First-principles data

## InAl₃N₃As (R3m, #160)
optB86b-vdW results
calculated energy gap: 0.00 eV

## Ra₄AsP₃H₄ (R3m, #160)
rMS-RPBEl results
calculated energy gap: 1.34 eV